We ran PBEsol on Y2AgAuTe (P-6m2) (at p = 3 GPa) and found that its length of lattice vector a is 4.499 angstrom, its c-axis length is 7.022 angstrom, its mass per unit volume is 8.233 g/cm³, its avg. NN distance r_NN is 2.911 angstrom, its shortest Te–neighbor distance in the first coordination shell is 3.181 angstrom and its distance from Te to its farthest first-shell neighbor is 3.511 angstrom.
When ordered Hf0.25Zr0.75Cl2 (R3m) is calculated with DD-PBE0, the theoretical bandgap energy is 1.4 eV.
We ran PET-OMat-S (machine-learned potential) on TaZnBi (I4/mmm) and found that its bulk modulus is 75 GPa.
We ran r2SCAN on BaMgBiF (P4/nmm) (ε_biax = +2% in the (001) plane) and found that its lattice strain Δd/d_0 of the (001) planes is -2.430 %.